DFT results

1. Au2Mg3Zn4 [C2/m]: DFT-r2SCAN E_form -0.27 eV per atom
2. Ga2La2SrZn2 [R-3m]: DFT-r2SCAN E_form -0.47 eV per atom
3. O6SbTlW [Ima2]: DFT-r2SCAN E_form -1.83 eV per atom
4. C16H13NO [P-1]: r2SCAN+rVV10 E_form -0.07 eV per atom
5. CoCuO4Pd [Imma]: r2SCAN+U E_form -0.87 eV per atom
6. LaMg2Au4Zn [R-3m]: DFT-r2SCAN E_form -0.61 eV per atom
7. CsRbCdF4 [I4mm]: DFT-r2SCAN E_form -2.77 eV per atom
8. BaAg2Cl6 [Immm]: r2SCAN+rVV10 E_form -1.37 eV per atom
9. Hf2Ni2Ti [P4/mbm]: DFT-r2SCAN E_form -0.33 eV per atom
10. HfPdAl2 [Cmcm]: DFT-r2SCAN E_form -0.70 eV per atom
11. AsSn3V12 [Pmmm]: DFT-r2SCAN E_form -0.21 eV per atom
12. CrMgS4Sc [Imma]: DFT-r2SCAN E_form -1.63 eV per atom
13. Ca3Fe2O6 [I4/mmm]: r2SCAN+U E_form -2.56 eV per atom
14. Nb2CoAl3 [P63/mmc]: DFT-r2SCAN E_form -0.47 eV per atom
15. IrNi4Sn [C2/m]: DFT-r2SCAN E_form -0.03 eV per atom
16. Co2Fe6N [I4/mmm]: DFT-r2SCAN E_form -0.08 eV per atom
17. InNi6Ta [P4/mmm]: DFT-r2SCAN E_form -0.24 eV per atom
18. Co2SnZr6 [Immm]: DFT-r2SCAN E_form -0.21 eV per atom
19. As3Ca3Ir2 [Cmcm]: DFT-r2SCAN E_form -0.93 eV per atom
20. AlS9SbY4 [Aea2]: DFT-r2SCAN E_form -1.88 eV per atom
21. Cl6Ga2HgRb2 [P-1]: r2SCAN+rVV10 E_form -1.53 eV per atom
22. CaHfO6Sc2 [R3]: DFT-r2SCAN E_form -3.71 eV per atom
23. CuGa2IrLa [P4/nmm]: DFT-r2SCAN E_form -0.66 eV per atom
24. AgCa4Ga [C2/c]: DFT-r2SCAN E_form -0.27 eV per atom
25. Li2O6PoPt [Pnn2]: DFT-r2SCAN E_form -1.21 eV per atom
26. CuTiZr [P4/mmm]: DFT-r2SCAN E_form -0.09 eV per atom
27. Cl6F2Po [P-1]: r2SCAN+rVV10 E_form -0.90 eV per atom
28. InIr4La [F-43m]: DFT-r2SCAN E_form -0.35 eV per atom
29. IrRhYZr [P4mm]: DFT-r2SCAN E_form -0.88 eV per atom
30. GeSe6Ti [C2/m]: r2SCAN+rVV10 E_form -0.53 eV per atom
31. Ga3Ni2RuSc3 [P-62m]: DFT-r2SCAN E_form -0.65 eV per atom
32. CrFe5Pt6 [Cmmm]: DFT-r2SCAN E_form -0.36 eV per atom